Computed values

[isotropic Eliashberg theory in PBEsol] Ba2AuIn5 (space group Amm2): superconducting critical temperature Tc from the isotropic Eliashberg equations = 0.4 K